Simulation summary

C20H10N2 in P-1, no. 2 (at 1.5 GPa) was studied in PBEsol+D3, where its direction-averaged hole mass m_h (harmonic mean) equals 2.215 m₀.
Within TASK, Cs4Cu2PSb in Amm2 (remark: doubtful) is found to have a direction-averaged hole mass m_h (harmonic mean) of 1.581 m₀.
Within r2SCAN+D3(BJ), C8H7BrO2 in P-1, no. 2 (+2% biaxial strain in the (001) plane) (remark: doubtful) is found to have a direction-averaged hole mass m_h (harmonic mean) of 3.901 m₀.
Within SCAN, As1 I1 Te1 in P2_1/m, no. 11 is found to have a direction-averaged hole mass m_h (harmonic mean) of 0.748 m₀.
Within rev-vdW-DF2, Hg1 Li2 S1 Se3 Sn1 in Cm, no. 8 is found to have a direction-averaged hole mass m_h (harmonic mean) of 0.374 m₀.
yttrium aluminum nitride (YAlN2) in C2/m, no. 12 was studied in GGA-PBEsol, where its direction-averaged hole mass m_h (harmonic mean) equals 0.452 m₀.
ZnGa3AsTe4 in P1 was studied in r²SCAN, where its direction-averaged hole mass m_h (harmonic mean) equals 0.248 m₀.
Within rVV10, C4H5N3Se5 in P-1, no. 2 (remark: doubtful: the cell isn't fully relaxed) is found to have a direction-averaged hole mass m_h (harmonic mean) of 1.340 m₀.